Cu$_{2}$La$_{2}$O$_{5}$ [C2/m] by HSE06 => largest magnitude of the magnetisation integrated over one Cu-centred atomic sphere 0.65 μ_B
CrCoLa$_{2}$O$_{6}$ [P2$_{1}$/c] by HSE06 => largest magnitude of the magnetisation integrated over one Cr-centred atomic sphere 2.42 μ_B